Q: What does r2SCAN-D4//ωB97X-D3(BJ) give for the gas-phase dissociative ionization e⁻ + InMe2(StBu) → InMe2⁺ + StBu + 2 e⁻ (remark: not checked against measurements)?
A: The thermodynamic threshold (T = 0 K) is 8.96 eV.

Task: estimate the r2SCAN+rVV10 result for initially bare InP(110), after adsorbing 8.2 Cl per nm² (1.47 nm² cell) (remark: a rebuilt layer, which a real surface needn't reach; from a provisional projection).
Answer: average In-P back-bond ICOHP before surface modification (bonds that stay intact, surface In that receives 1 added Cl) -4.71 eV and bond-averaged ICOHP for intact back bonds from surface In with 1 added Cl to neighboring P, after modification -4.15 eV

Task: estimate the PBE0-D3(BJ)/SMD//B3LYP-D4 with 12 explicit outer waters result for the conversion of [Sn(NH3)3(H2O)2]²⁺ to [Sn(NH3)4]²⁺ in water with uptake of one NH3 and loss of 2 H2O (remark: the same calculation in ωB97M-V/SMD missed its lab check; the method's mean absolute error on like measurements is 2.2 log units).
Answer: base-10 logarithm of the binding constant K at 25 °C 0.5

Q: What does ωB97M-V//r2SCAN+rVV10 give for the reaction O-H* + HfCp(OMe)3 → O-Hf(C5H5)(OMe)2* + MeOH (HfCp(OMe)3 = (cyclopentadienyl)trimethoxohafnium) on methylated amorphous SiO2 with 2.8 Si-CH3/nm² and 1.4 OH/nm² (model of SiOCH) (1.45 nm² cell) (remark: not checked against measurements; one patch of a glass that a learned potential made; the slab may have a lower form)?
A: The reaction energy to the adsorbed products, relative to the separated reactants is -1.47 eV, the ΔE, separated reactants → separated products is -0.86 eV and the energy cost of desorbing the volatile by-product is 0.60 eV.

Task: estimate the r2SCAN+rVV10 on rev-vdW-DF2 geometries result for an ordered monolayer of the phosphonic acid C11H25O3P (R-PO(OH)2 → RPO3H* + H*, R = undecyl, H* on a surface anion) on clean Cu2O(111) surface (3.23 molecules per nm², 1 per cell) (remark: this kind of calculation missed its lab check; such changes were mostly too negative; a non-stoichiometric surface may be more stable; includes a rearrangement of the surface).
Answer: work function change upon coating (vacuum level shift, no band bending) -0.85 eV

Task: estimate the transition-state theory on optB88-vdW//r2SCAN+rVV10 result for (ethylcyclopentadienyl)(pyrrolyl)ruthenium adsorbed on OH-terminated a-WO3 (4.1 OH/nm²) as a model for tungsten native oxide (1.46 nm² cell, gas at 10 Pa) (remark: not checked against measurements; one patch of a glass that a learned potential made).
Answer: log₁₀ of the equilibrium fractional surface coverage of the undissociated molecule at 250 °C, reactions excluded -0.4

Q: What does ωB97X-D3(BJ) give for gaseous NHCl2 (name: dichloroamine)?
A: The N-H internuclear distance is 1.018 angstrom, the distance from the nitrogen centre to a ligand chlorine atom is 1.731 angstrom, the Cl–N–Cl valence angle is 110 degrees and the ∠Cl–N–H is 103 degrees.

Task: estimate the PBEsol + dilute-defect thermodynamics result for a Si interstitial (Si(i)) in hafnium silicide HfSi in Pnma (in an open site, not as a dumbbell, lowest such form found) (remark: not checked against measurements).
Answer: apparent activation energy of defect formation at 300 °C in the perfectly stoichiometric compound 4.53 eV, effective formation energy at 300 °C with 0.2 at.% excess Hf 6.88 eV and effective formation energy at 300 °C with 0.2 at.% excess Si 3.03 eV